{"formula": "SiO2 on the polar faces of 4H-SiC", "case": "Si atom (bonded to 4 C at 1.81 to 1.92 Å; bonded to the added C; 3.0 Å into the 4H-SiC from the interface at the Si face (0001) of 4H-SiC) at interstitial C (charge -1; spin moment 1 μB; 3.1 Å into the 4H-SiC from the interface at the Si face (0001) of 4H-SiC) in a stack", "xc": "PBEsol ΔSCF on HSE06 geometries", "remark": "atoms' shifts narrowly missed their lab check; one small model of the interface; the mean of any spin-split line; the frozen core made Si's shifts 12% too large in test molecules", "Si 2p binding energy minus its average over interior sites of the 4H-SiC without the defect [eV]": -0.48}
{"formula": "zinc telluride (ZnTe)", "case": "Al_i defect", "xc": "r2SCAN+rVV10", "remark": "the guest may have taken a host atom's site; this charge state isn't settled", "Bader charge of the Al atom in charge state +2 [e]": 1.98, "Bader charge of the Al atom in charge state +1 [e]": 1.98}